gaseous CF3OH⁺, doublet, cation of: trifluoromethanol by ωB97X-D3(BJ) → Hirshfeld spin population on the C atom 0.01, Hirshfeld spin population on the OH group 0.96